Simulation summary

| formula | space group | case | method | E_strained − E_unstrained [meV per atom] | average in-plane normal stress (+ tensile, − compressive) [GPa] |
|---|---|---|---|---|---|
| Ti3Si5C8 | P3m1 | +1% biaxial strain in the (11-20) plane | MACE-MPA-0 (machine-learned potential) | 2.190 | 3.033 |
| Ca2PbCl6 | P-31m, No. 162 | (0001) plane strained biaxially by -1.5% | r²SCAN+D3(BJ) | 2.401 | -0.794 |